- Ga3Al2As5 [R3m], (11-20) surface, 8.1 Å film: vdW-DF-C09 (remark: doubtful: it includes the strain energy of another functional's geometry) γ_surf 0.9 J m⁻²
- GaN, film with its surfaces parallel to the (110) planes, about 8 Å thick: PBEsol ionization potential 5.7 eV
- Zr2S3Te [P3m1], V_S^0 center (site 1 of 3), 24-atom cell: PBE+D3(BJ) density of electronic states g(E) within roughly 0.4 eV on either side of the Fermi level 0.454 states/eV per atom
- Au2CuSn3 [R-3c]: PET-OMAD-S (machine-learned potential) (remark: without LO-TO splitting) highest phonon wavenumber at q = 0 (without LO–TO splitting) 206 1/cm
- BN [F-43m], (110) face, 3.8 Å film: HSEsol calculated band gap 1.8 eV; vs expt.: bulk BN (zincblende, F-43m): band gap = 6.4 eV (300 K)
- Zr2WTiSe8 [C2/m], sheet, 1 layer: rev-vdW-DF2 energy of cleavage 0.4 J m⁻²
- PbBi, (001) film, about 13 Å thick, with Cd for the outermost Pb: PBEsol (remark: doubtful) density of electronic states g(E) within roughly 0.2 eV on either side of the Fermi level 0.651 states/eV per atom
- Cs8BaPbBr12 [R-3]: PBE volume per atom 47 Å³ per atom
- Cs3As5O9 [P31m], neutral O vacancy (2-fold site), 34-atom cell: HSE06@PBE (remark: doubtful) calculated widest band gap in the vicinity of the Fermi level 2.279 eV
- Ti2LaKO6 [P4/mmm]: HSE06 calculated widest band gap in the vicinity of the Fermi level 3.336 eV, calculated occupied-unoccupied gap 3.336 eV
- Si2GeSn [P3m1], (11-20) face, 4.1 Å film, hydrogen-capped: HSEsol electron affinity (EA) 2.7 eV
- SrSi2 [P-3m1]: vdW-DF-cx density of electronic states g(E) within roughly 0.2 eV on either side of the Fermi level 0.226 states/eV per atom, average band velocity magnitude at E_F 6.301 10⁵ m/s